{"formula": "Ti_6 on clean tetragonal W2N(001) (β-Mo2N structure)", "case": "putative global minimum, unreacted with the surface", "xc": "r2SCAN+rVV10", "remark": "this method missed its lab check; the intact adatom is only metastable; a larger cell may hold a lower, longer shape; rests on an intact structure that is metastable against reacting with the surface; the slab's magnetism may be an artefact; the surface is metastable, as it has a lower form", "binding energy per atom against isolated adatoms (positive if bound) [eV]": 0.48, "energy to detach one atom as an isolated adatom [eV]": 0.78}